First-principles data

TASK predicts that a Ge DB (Ge_2Si back-bonded) near SiO2/relaxed Si0.25Ge0.75(001) (distance from interface 2 into the Si0.25Ge0.75: 0.5 Å) (remark: one site in one model; shallow levels aren't counted) has a stable charge from the valence band maximum to the conduction band minimum of Si0.25Ge0.75 of -1 e.